Computed values

- plasma-free ALD of Rh metal on Rh(111) with [RhCl(CO)2]2 and H2, doses: 10 Pa for 2 s then 100 Pa for 10 s, with 5 s purges: a mean-field microkinetic model on rev-vdW-DF2 (worse than guessing on published processes) (remark: this model missed its lab check; the model has no sink for the precursor's carbon, so any that stays limits growth; no sign that the precursor is stable) ALD process window, max. temperature (50–400 °C scanned) 275 °C